First-principles data

Q: What does rev-vdW-DF2 give for the surface reaction CCHCHCHCHCC* + O* ⟶ CCHCHCCHCC* + OH* on the Ru(10-15) slab (remark: the barrier may be far too high, as the path may not begin at the reactant's lowest pose)?
A: The d_TS(C-H), breaking bond is 1.43 Å, the transition-state H–O distance for the bond being formed is 1.23 Å, the modulus of the imaginary harmonic frequency of the transition structure on a rigid slab is 1477 cm⁻¹, the net atomic Bader charges summed over the adsorbate in the transition state is -2.20 e and the change in forward activation energy on including zero-point energy is -0.21 eV.

Q: What does rev-vdW-DF2 give for the reaction CH3CH(CH3)OH* → CH3CH(CH2)OH* + H* on Mo(110)?
A: The d_TS(C-H), breaking bond is 1.54 Å, the modulus of the imaginary harmonic frequency of the transition structure on a rigid slab is 1042 cm⁻¹, the net atomic Bader charges summed over the adsorbate in the transition state is -0.47 e and the change in forward activation energy on including zero-point energy is -0.19 eV.

Task: estimate the rev-vdW-DF2 result for the elementary step cyclo[CCCH2CH2CCH(O)CH2CH2]* → cyclo[CCCH2CH2CH(O)CCHCH2]* + H* on the Ir(211) surface.
Answer: d_TS(C-H), breaking bond 1.55 Å, modulus of the imaginary harmonic frequency of the transition structure on a rigid slab 737 cm⁻¹, net atomic Bader charges summed over the adsorbate in the transition state -0.83 e and change in forward activation energy on including zero-point energy -0.11 eV

Task: estimate the rev-vdW-DF2 result for the surface reaction HCO(a) → CO(a) + H(a) on Rh(111) at a pre-existing CO coverage of 6.0 nm⁻² (slab cell with a surface area of 1.01 nm²).
Answer: d_TS(C-H), breaking bond 1.19 Å, modulus of the imaginary harmonic frequency of the transition structure on a rigid slab 351 cm⁻¹, net atomic Bader charges summed over the adsorbate in the transition state -0.27 e and change in forward activation energy on including zero-point energy -0.10 eV